Computed values

Q: What does PBEsol give for the Au_Si defect in BaSi2 (barium disilicide) [P6/mmm] (6.25% Au doping)?
A: The density of states within about 0.4 eV of the Fermi energy is 0.464 states/eV per atom.

Task: estimate the HSE06 result for the neutral V_Al defect (next to 5 Al, 5 Co and 4 Ru) in Al3CuCo3Ru [P4mm] (32-site supercell, all Δμ = 0 relative to the elemental phases) (remark: doubtful: it includes the strain energy of another functional's geometry).
Answer: defect formation enthalpy ΔHf 3.76 eV